Q: What does DFT-LDA give for Ag₂FeSc₆ in Amm2, orthorhombic?
A: The density of states within about 0.2 eV of the Fermi energy is 1.532 states/eV per atom.

Q: What does HSE06 hybrid DFT give for Al₄Cu₃La₂Mg in P-4m2, tetragonal (remark: doubtful)?
A: The density of states within about 0.2 eV of the Fermi energy is 0.550 states/eV per atom.

Q: What does HSE06 hybrid DFT give for Ti2PdNiSi4 in Pm (-3.6% uniaxial strain along [010], other dimensions held)?
A: The density of states within about 0.2 eV of the Fermi energy is 0.244 states/eV per atom.

Task: estimate the MS1 result for Pb₂MoS₄Se₂ in P-3m1, trigonal (remark: doubtful).
Answer: density of states within about 0.2 eV of the Fermi energy 0.487 states/eV per atom